{"formula": "the gas-phase reaction Ti(OH)3 → Ti(OH)2 + OH", "xc": "a collision-limit estimate on ωB97M-V//PBE0-D3(BJ)", "remark": "not checked against measurements", "log10 of an upper bound on the high-pressure rate constant in s⁻¹ at 200 °C": -37.2, "log10 of an upper bound on the high-pressure rate constant in s⁻¹ at 300 °C": -27.8, "log10 of an upper bound on the high-pressure rate constant in s⁻¹ at 400 °C": -21.3}
{"formula": "aqueous conversion of [Mn(C4H4O6)(H2O)3] (octahedral, sextet, ligand bound by 1 alcohol OH and 2 carboxyl O, protonated at alcohol O and coordinated alcohol O) to [Mn(C4H4O6)(H2O)4] (octahedral, sextet, ligand bound by 2 carboxyl O, protonated at alcohol O ×2)", "case": "balanced by liquid water; ligand, in any protonation state: L-tartrate", "xc": "r2SCAN-D4/SMD//B3LYP-D4 with no outer waters", "remark": "not checked against measurements", "ΔG° at 25 °C [kJ/mol]": 0.6}
{"formula": "adlayer of Me-amd on Al-terminated θ-CuAl2(001)", "case": "1.83 nm² cell, Me-amd: N,N'-dimethylacetamidinate", "xc": "r2SCAN+rVV10//rev-vdW-DF2", "remark": "not checked against measurements", "Ē_f per adsorbate (θ = 3.8 nm⁻², zero of energy: CH4(g), NH3(g), H2(g)) [eV]": 3.61}
{"formula": "gas-phase dissociative ionization e⁻ + GaMe2(CH2tBu) → GaMe(CH2tBu)⁺ + CH3 + 2 e⁻", "xc": "PBE0-D3(BJ)//ωB97X-D3(BJ)", "remark": "not checked against measurements", "minimum energy thermochemically required for the reaction at 0 K [eV]": 8.69}
{"formula": "amorphous Al2O3 with 7.2 OH per nm²", "case": "reaction O-H* + MoCl5 → O-MoCl4* + HCl at a full inhibitor layer of HCOOH (bound by HCOOH + OH* → CHO2* + H2O; 4.5 per nm²), less one molecule per cell,, 1.11 nm² cell, gas at 10 Pa", "xc": "transition-state theory on rev-vdW-DF2//r2SCAN+rVV10", "remark": "not checked against measurements; one patch of a glass that a learned potential made; the slab has a lower form; with estimated vibrations", "log10(net TOF / s⁻¹) at 250 °C, without competing reactions": -7.2, "log10(net TOF / s⁻¹) at 400 °C, without competing reactions": -5.7, "log10(net TOF / s⁻¹) at 550 °C, without competing reactions": -4.7}
{"formula": "initially clean Ge(100)-p(2×2) with buckled dimers after adsorption of 3.1 O atoms per nm²", "case": "removal of one surface atom as Ge(g), A = 1.28 nm² per surface cell", "xc": "RPBE//r2SCAN+rVV10", "remark": "not checked against measurements; a rebuilt layer, which a real surface needn't reach; an upper bound", "lowest-energy removal cost among the sites examined, any ligands taken off the surface [eV]": 3.40}
{"formula": "In-Ga-Zn oxide (amorphous, 2:1:1 metal atomic ratio)", "case": "O atom (bonded to 1 In, 1 Ga and 2 Zn; 2.87 Å from the defect) at an O vacancy holding two H (charge +2; as one H on metal and a hydroxyl; the missing O was bonded to 1 In, 1 Ga and 1 Zn; nearest metals Ga at 1.8 Å, Zn at 2.1 Å, In at 2.1 Å, Ga at 3.0 Å and Zn at 3.6 Å)", "xc": "r²SCAN", "remark": "not checked against measurements; a learned potential made the glass; includes a lasting rearrangement of the glass; without the cell's charged background, about 0.2 eV higher per unit of positive charge; with the core hole its sign may differ", "O 1s binding energy shift in the initial-state approximation, relative to the O mean in the pristine film [eV]": 0.57, "initial-state chemical shift of the O 1s XPS binding energy from the same atom's defect-free value [eV]": 0.27}
{"formula": "gas-phase dissociative electron attachment e⁻ + HfCpMe → HfMe⁻ + Cp", "xc": "PBE0-D3(BJ)//ωB97X-D3(BJ)", "remark": "not checked against measurements", "minimum energy thermochemically required for the reaction at 0 K [eV]": 4.17}
{"formula": "a Si dangling bond (backed by two Si and one O) near the interface of HfO2/SiO2 on Si(001)", "case": "0.5 Å into the Si from interface 4, the lower (001) face of Si against SiO2, total charge 0, reaction: Si-H + NH3 → Si-NH2 + H2", "xc": "r2SCAN + transition-state theory with a kT/h prefactor", "remark": "one path at one site in one model; not checked against measurements", "log10(k_forward [s⁻¹]), ZPE included, at 125 °C": -18.8, "log10(k_forward [s⁻¹]), ZPE included, at 400 °C": -5.6}
{"formula": "reaction [Co(NH3)(H2O)5]²⁺ ⇌ [Co(NH3)(OH)(H2O)4]⁺ + H⁺ in aqueous solution", "xc": "PBE0-D3(BJ)/SMD//B3LYP-D4 with 12 explicit outer waters", "remark": "the same calculation in ωB97M-V/SMD missed its lab check; the method's mean absolute error on like measurements is 2.2 log units; a structure keeps a stray imaginary mode", "pK_a at 25 °C": 7.4}
{"formula": "amorphous In-Ga-Zn oxide (In:Ga:Zn = 1:2:1)", "case": "O atom (neighbours Ga at 1.81 Å (which has 4 O), Ga at 1.92 Å (5 O), In at 2.19 Å (6 O); 1.67 Å from the defect) at an O vacancy (charge +2; the missing O was bonded to 3 Ga; nearest metals Ga at 2.0 Å, Ga at 2.1 Å, Ga at 2.2 Å, Zn at 2.7 Å and Zn at 3.1 Å)", "xc": "HSE06 on r2SCAN geometries", "remark": "such values missed their lab check; a learned potential made the glass", "¹⁷O NMR quadrupolar coupling parameter C_Q [MHz]": 5.86, "asymmetry parameter of the nuclear quadrupole interaction": 0.30}
{"formula": "F-43m phase of InAs with S-for-As substitution at 6.25% of the As positions (doping level 1.1×10²¹ cm⁻³)", "case": "periodically repeated neutral impurity, at the pure host's r2SCAN+rVV10 lattice constants, SOC not included", "xc": "TASK on r2SCAN geometries", "remark": "not checked against measurements", "valence-band shift ΔEv relative to the undoped crystal, aligned at the host cores [eV]": -0.140, "unfolded weight at the valence band edge Ev [%]": 95, "S share of the VB edge [%]": 2.1, "CBM energy of the doped crystal relative to the pristine CBM, after alignment at the host cores [eV]": -0.195, "fraction of spectral weight preserved at the conduction band edge [%]": 98, "sulfur character of the conduction band edge [%]": 2.9}
{"formula": "In-Ga-Zn oxide (amorphous, 1:3:2 metal atomic ratio)", "case": "O atom (bonded to 2 Ga and 1 Zn; 3.44 Å from the defect) at interstitial H (charge -1; as a hydroxyl; nearest metals Ga at 2.3 Å, Zn at 2.5 Å, Ga at 2.8 Å, Zn at 2.8 Å and Ga at 2.9 Å)", "xc": "r²SCAN", "remark": "not checked against measurements; a learned potential made the glass; metals trap two of the electrons, and in HSE06 such forms are almost never as stable as charge +1; without the cell's charged background, about 0.2 eV higher per unit of positive charge; with the core hole its sign may differ", "O 1s binding energy shift in the initial-state approximation, relative to the O mean in the pristine film [eV]": -0.20, "initial-state chemical shift of the O 1s XPS binding energy from the same atom's defect-free value [eV]": -0.26}
{"formula": "β-Si3N4(0001) covered with NH2 (6.0 nm⁻²) and NH (6.0 nm⁻²)", "case": "band of the scissor of NH2 bonded to Si (6 modes per cell) at the reacting site after the step N-H* + MoCl5 → N-MoCl4* + HCl, A_cell = 1.5 nm²", "xc": "rev-vdW-DF2", "remark": "not checked against measurements; the product may have lower forms", "IR band intensity per simulation cell (electric field along the surface normal) [km/mol]": 120}
{"formula": "the reaction OH* → H* + O* on Rh(111) precovered with 9.9 O per nm²", "case": "1.01 nm² cell", "xc": "harmonic transition-state theory on RPBE//rev-vdW-DF2", "remark": "the layer rearranges into a higher form than its reference, and a lower one may exist; the search may have missed a lower arrangement of the layer", "log10(k1/s⁻¹), forward step, T = 200 °C": -0.8, "log10(k1/s⁻¹), forward step, T = 300 °C": 1.6, "log10(k1/s⁻¹), forward step, T = 400 °C": 3.3}
{"formula": "wurtzite Al0.67Sc0.33N doped with Mg on 6.25% of cation sites and charge-compensated by vacancies on 2.08% of the N sites", "case": "zero stress, one Al29Sc16Mg3N47 special quasirandom structure (SQS)", "xc": "GGA-PBEsol", "remark": "the same calculation in r2SCAN+rVV10 missed its lab check", "electromechanical coupling coefficient k_t² [%]": 28.8}
{"formula": "Langmuir–Hinshelwood step cyclo[C(O)CH2CHCHCHCH2CH2CH](a) + O(a) → cyclo[C(O)CH2CHCHCHCHCH2CH](a) + OH(a) over Cu(111)", "xc": "harmonic transition-state theory on RPBE//rev-vdW-DF2", "200 °C forward rate constant per site at unit coverages, log10(k/s⁻¹)": 8.6, "300 °C forward rate constant per site at unit coverages, log10(k/s⁻¹)": 9.3, "400 °C forward rate constant per site at unit coverages, log10(k/s⁻¹)": 9.9, "log10 of the reverse reaction rate per site in s⁻¹ at unit coverages and 300 °C": 6.4}
{"formula": "Si(111) with adsorbed H covering the rest of the surface", "case": "band of the antisymmetric Si-Cl stretch of Cl bonded to Si (one mode per cell) at the reacting site after the step SiH2Cl2(g) → SiHCl2* + H* (at two neighbouring top atoms (bare Si and bare Si)), A_cell = 1.2 nm²", "xc": "GGA-PBEsol", "remark": "the product may have lower forms", "vibrational frequency in the harmonic approximation [cm^-1]": 546}
{"formula": "organosilicate glass (SiCOH) with CH3/Si = 2/3 (Si27C18O45H54 model)", "case": "one CO molecule", "xc": "r2SCAN on r2SCAN+rVV10 geometries", "remark": "not checked against measurements; the glass is a bond-switching model; in some cells a lower path may be missing, or the top is approximate, as no saddle converged, or one of the path's saddles is unconfirmed, so the barrier may be too low", "median of ETS − E_gas for permeation over 5 cells (TS: highest point of the easiest path through the glass, gas: free-gas reference state) [eV]": 0.33, "5-cell median of the bottleneck energy on the easiest diffusion path through the glass, relative to the most stable site [eV]": 0.38}
{"formula": "cubic Ta", "sg": "Im-3m", "case": "substitutional Ag", "xc": "optB86b-vdW on r2SCAN geometries", "remark": "not checked against measurements", "dissolution energy of Ag, referenced to bulk Ag [eV]": 0.75}
{"formula": "Al3Sc", "case": "close-packed B-type step (triangular microfacet) on the (111) surface, L12 structure, unreconstructed, one layer high, from the vicinal (221) surface with terraces 8.3 Å wide, lowest-energy edge termination in PBEsol at midway chemical potentials, whose least coordinated atom is Sc with 7 neighbours, with 0.33 more Sc atoms per period than the crystal and its terraces would have, for the Sc atom with 7 neighbours within 3.46 Å", "xc": "GGA-PBEsol", "atomic shift from the bulk-truncated position perpendicular to the vicinal plane (positive toward the vacuum) [Å]": 0.00, "mean bond-length relaxation (d − d_bulk)/d_bulk [%]": -0.7, "centre of the occupied d band (εd − EF) [eV]": -1.25}
{"formula": "tetragonal Hf3Sb", "sg": "I-4", "case": "r2SCAN-relaxed structure", "xc": "HSE06", "⟨vF⟩ [×10⁵ m/s]": 2.48}
{"formula": "amorphous indium gallium oxide with an atomic In:Ga ratio of 2:1", "case": "O atom (bonded to 1 In and 2 Ga; 2.44 Å from the defect) at an O vacancy holding one H (charge +1; as H on metal; the missing O was bonded to 3 In and 1 Ga; nearest metals In at 2.1 Å, Ga at 2.1 Å, In at 2.4 Å, In at 2.6 Å and In at 3.3 Å)", "xc": "LAK on r2SCAN geometries", "remark": "such values missed their lab check; a learned potential made the glass", "¹⁷O NMR quadrupolar coupling parameter C_Q [MHz]": 4.78}
{"formula": "gaseous AsCl", "case": "name: arsenic monochloride", "xc": "ωB97X-D3(BJ)", "Hirshfeld partial charge on arsenic [e]": 0.13, "Hirshfeld partial charge on chlorine [e]": -0.13, "Hirshfeld ρs(As)": 1.78, "Hirshfeld ρs(Cl)": 0.22}
{"formula": "solid AsCl3", "case": "molecular crystal, space group P212121, 4 formula units per primitive cell", "xc": "rev-vdW-DF2", "remark": "this method missed its lab check on differences between like compounds; melting and decomposition are ignored; this functional's sublimation energies depend on the pseudopotentials", "log10 VP (Pa, -75 °C)": -1.4, "log10 VP (Pa, -25 °C)": 1.7, "log10 VP (Pa, 25 °C)": 3.7, "solid–vapour equilibrium temperature at 1 Torr [K]": 258}
{"formula": "gas-phase dissociation RuCpH(CO)2⁻ → RuH(CO)2 + Cp⁻", "xc": "ωB97M-V//ωB97X-D3(BJ)", "remark": "not checked against measurements; the ion is at best metastable; a dipole-bound anion wouldn't show in this basis", "D(0 K) [eV]": 2.66}
{"formula": "cubic SrTiO3", "sg": "Pm-3m", "case": "cubic perovskite structure, in tension along [110], other stresses relaxed", "xc": "r²SCAN", "remark": "in r2SCAN the structure is unstable, or nearly so, even before it's strained; run without spin, though a magnetic state lies lower at the highest stress", "stored elastic energy at 30% elongation [meV per atom]": 680.1, "stored elastic energy at 32.5% elongation [meV per atom]": 774.3, "stored elastic energy at 35% elongation [meV per atom]": 871.1, "stored elastic energy at 37.5% elongation [meV per atom]": 969.8, "stored elastic energy at 40% elongation [meV per atom]": 1069.6, "stored elastic energy at 42.5% elongation [meV per atom]": 1169.5}
{"formula": "individual Na atom on a free-standing 1H-MoTe2 monolayer in which O occupies one Te site of the upper Te plane", "xc": "HSE06+rVV10 on r2SCAN+rVV10 geometries", "remark": "the same calculation in r2SCAN+rVV10 missed its lab check; a lower path may be missing", "energy at the penetration transition state, referenced to the free atom [eV]": 1.99, "energy of the penetration transition state referenced to the adatom on the pristine sheet [eV]": 3.17}
{"formula": "orthorhombic Si2ON2", "sg": "Cmc21", "case": "Cr substitutional on Si", "xc": "DD-RSH-CAM", "remark": "a further charge may be stable; the carriers may be the host's own; a charge may not be stable; this method missed its lab check", "minimum stable charge state [e]": -4}
{"formula": "a free-standing (010) film of 6 cation layers cut from polar orthorhombic (Pca21) HfO2", "case": "polar axis c, with 2 × (O added as a peroxide) on each face per 26 Å² cell", "xc": "HSE06 on r2SCAN+rVV10 geometries", "remark": "not checked against measurements; the k-mesh can miss a band edge", "surface ionization potential on the side where the vacuum level lies higher [eV]": 8.85, "IP (surface with the lower vacuum level) [eV]": 7.41, "EA (higher-vacuum-level surface) [eV]": 4.60, "electron affinity (EA) on the lower-vacuum-level side [eV]": 3.16, "computed E_gap (counting any surface states) [eV]": 4.2}
{"formula": "the reaction Mo((CH3)3CN)2(N(CH3)2)2* → Mo((CH3)3CN)2(CH3NCH2)(N(CH3)2)* + H* on Mo(110) precovered with 9.1 O per nm²", "case": "1.75 nm² cell", "xc": "r2SCAN+rVV10//rev-vdW-DF2", "remark": "the same calculation in rev-vdW-DF2 missed its lab check on clean surfaces' barriers; the layer rearranges into a higher form than its reference, and a lower one may exist; the barrier may be too high, as the path starts above the reactants' lowest state", "activation energy from the adsorbed reactant [eV]": 0.61}
{"formula": "polar orthorhombic (Pca21) HfO2 with Gd on 6.25% of the cation sites and compensating vacancies on 1.56% of the O sites", "case": "(111) film at 0% biaxial strain, one quasi-random Hf30Gd2O63 cell", "xc": "HSE06 on r2SCAN+rVV10 geometries", "remark": "not checked against measurements; 4f levels left out", "computed E_gap (counting any defect levels) [eV]": 4.9}